1. ordered Hf₀.₇₅Zr₀.₂₅S₁.₇₅Se₀.₂₅ [P3m1, #156]: HSE06+D3(BJ) calculated widest gap near the Fermi level 1.082 eV, calculated gap between filled and empty levels 1.082 eV